DFT results

When monoclinic Co1 La2 Na1 O6 in P21/c, no. 14 is calculated with r2SCAN+U, the ⟨q_Bader⟩(Na) is 0.86 e, the ⟨q_Bader⟩(La) is 2.17 e, the ⟨q_Bader⟩(Co) is 1.79 e and the ⟨q_Bader⟩(O) is -1.16 e.